First-principles data

elementary step SiF(ads) + H(ads) → HF(ads) + Si(ads) on Ir(100) | optB88-vdW//rev-vdW-DF2 (remark: the same calculation in rev-vdW-DF2 missed its lab check) | activation energy Ea (reference: reactants adsorbed separately) 2.30 eV
reaction Rh(hfac)(CO)2* + O* → Rh(hfac)(CO)* + CO2* on Rh(111) precovered with 7.6 O per nm², 1.57 nm² cell, hfac: hexafluoroacetylacetonate | optB88-vdW//rev-vdW-DF2 (remark: the same calculation in rev-vdW-DF2 missed its lab check on clean surfaces' barriers; the layer rearranges into a higher form than its reference, and a lower one may exist; the layer has a lower arrangement that the search missed; the search may have missed a lower arrangement of the layer; the barrier may be too low, as DFT didn't follow the whole path; DFT didn't follow the whole path) | activation energy Ea (reference: reactants adsorbed separately) 1.32 eV
reaction Mo(CH2CHCH2)Cp(CO)2* + O* → Mo(CH2CHCH2)Cp(CO)* + CO2* on Mo(111) | optB88-vdW//rev-vdW-DF2 (remark: the same calculation in rev-vdW-DF2 missed its lab check; the barrier may be far too high, as the path may not begin at the reactant's lowest pose; only an estimate, as no saddle converged) | activation energy Ea (reference: reactants adsorbed separately) 1.81 eV
reaction Ru(hfac)2(CO)2* + O* → Ru(CF3C(O)CC(CF3)O)(hfac)(CO)2* + OH* on Ru(0001) precovered with 5.0 O per nm², 1.59 nm² cell, hfac: hexafluoroacetylacetonate | r2SCAN+rVV10//rev-vdW-DF2 (remark: the same calculation in rev-vdW-DF2 missed its lab check on clean surfaces' barriers) | activation energy Ea (reference: reactants adsorbed separately) 2.15 eV